r²SCAN predicts that an In atom (bonded to 5 O; to 4 O without the defect; 2.72 Å from the defect) at interstitial H (charge -1; as a hydroxyl; nearest metals In at 2.7 Å, In at 2.7 Å, In at 2.9 Å, In at 3.1 Å and Zn at 3.1 Å) in amorphous In-Zn oxide (In:Zn = 1:1) (remark: such values missed their lab check, which had only other elements; a learned potential made the glass; it may ionize in a larger cell; metals trap two of the electrons, and in HSE06 such forms are almost never as stable as charge +1; includes a lasting rearrangement of the glass) has a ¹¹⁵In quadrupolar coupling constant C_Q of -191 MHz and a quadrupolar asymmetry of 0.89.
r²SCAN gives an In atom (bonded to 6 O; 2.92 Å from the defect) at interstitial H (charge -1; as H on metal; nearest metals Ga at 1.5 Å, Ga at 2.6 Å, Ga at 2.9 Å, In at 2.9 Å and In at 3.3 Å) in amorphous indium gallium oxide with an atomic In:Ga ratio of 2:1 (remark: such values missed their lab check, which had only other elements; a learned potential made the glass; usually not the lowest form at this charge; includes a lasting rearrangement of the glass) a ¹¹⁵In quadrupolar coupling constant C_Q of -304 MHz and a quadrupolar asymmetry of 0.52.
HSE06 on r2SCAN geometries predicts that an In atom (bonded to 5 O; 3.74 Å from the defect) at an O vacancy (charge 0; the missing O was bonded to 3 In; nearest metals In at 1.5 Å, In at 1.9 Å, In at 2.9 Å, In at 3.5 Å and In at 3.7 Å) in amorphous In-Ga-Zn-O (In:Ga:Zn = 4:1:1) (remark: such values missed their lab check, which had only other elements; a learned potential made the glass; the structure isn't a minimum in HSE06) has a ¹¹⁵In quadrupolar coupling constant C_Q of 165 MHz.
HSE06 on r2SCAN geometries predicts that an In atom (bonded to 5 O; 3.72 Å from the defect) at an O vacancy holding two H (charge 0; as two H on metals; the missing O was bonded to 2 Ga and 1 Zn; nearest metals Ga at 1.7 Å, Ga at 1.9 Å, Zn at 3.4 Å, In at 3.9 Å and Ga at 4.1 Å) in amorphous InGaZnO4 with a low mass density of 5.24 g cm⁻³ (remark: such values missed their lab check, which had only other elements; a learned potential made the glass) has a ¹¹⁵In quadrupolar coupling constant C_Q of 151 MHz.
r²SCAN gives an In atom (bonded to 5 O; 3.31 Å from the defect) at interstitial H (charge -1; as H on metal; nearest metals In at 1.9 Å, In at 2.2 Å, In at 2.6 Å, In at 3.2 Å and In at 3.3 Å) in amorphous In-Ga-Zn-O (In:Ga:Zn = 10:1:1) (remark: such values missed their lab check, which had only other elements; a learned potential made the glass; usually not the lowest form at this charge) a ¹¹⁵In quadrupolar coupling constant C_Q of -270 MHz and a quadrupolar asymmetry of 0.74.
HSE06 on r2SCAN geometries gives an In atom (neighbours O at 2.09, 2.12, 2.14, 2.22, 2.33 and 2.34 Å; nearest metal In at 3.37 Å; 2.57 Å from the defect) at interstitial H (charge +1; as a hydroxyl; nearest metals In at 2.5 Å, In at 2.6 Å, In at 2.7 Å, In at 2.8 Å and In at 3.0 Å) in amorphous In2O3 (remark: such values missed their lab check, which had only other elements; a learned potential made the glass) a ¹¹⁵In quadrupolar coupling constant C_Q of -219 MHz and a quadrupolar asymmetry of 0.57.
r²SCAN gives an In atom (bonded to 6 O; 2.71 Å from the defect) at interstitial H (charge +1; as a hydroxyl; nearest metals In at 2.7 Å, In at 2.8 Å, In at 2.8 Å, Ga at 3.0 Å and In at 3.2 Å) in amorphous indium gallium oxide with an atomic In:Ga ratio of 3:1 (remark: such values missed their lab check, which had only other elements; a learned potential made the glass; includes a lasting rearrangement of the glass) a ¹¹⁵In quadrupolar coupling constant C_Q of 175 MHz and a quadrupolar asymmetry of 0.68.
r²SCAN predicts that an In atom (bonded to 5 O and 1 H; to 6 O without the defect; 2.06 Å from the defect) at interstitial H (charge -1; as H on metal; nearest metals In at 1.8 Å, In at 2.1 Å, Ga at 3.3 Å, Zn at 3.4 Å and In at 3.6 Å) in amorphous In-Ga-Zn-O (In:Ga:Zn = 2:2:1) (remark: such values missed their lab check, which had only other elements; a learned potential made the glass; usually not the lowest form at this charge) has a ¹¹⁵In quadrupolar coupling constant C_Q of -136 MHz and a quadrupolar asymmetry of 0.34.